Calculated properties

formula & space group & system & method & ΔE_sub [eV] \\
\hline
MgCd4ZnS6 & P3m1 & Hg substituting for Cd (site 3 of 4), 1 in 16 & DFT (PBEsol) & 0.93 \\
B3 beryllium selenide & - & S-for-Se substitution, 1 in 27 & MACE-MPA-0 (machine-learned potential) & -0.41 \\